Compound	Case	Functional	Remark	log10 of the reactive uptake coefficient at 300 °C, excluding site blocking by the layer
BH₃* dissociation to BH₂* + H* on Cl/Mo(321) with 7.2 Cl atoms/nm²	1.11 nm² of surface per periodic cell	harmonic transition-state theory on RPBE//rev-vdW-DF2	the layer rearranges into a higher form than its reference, and a lower one may exist; any barrier to entering the layer is left out	0.0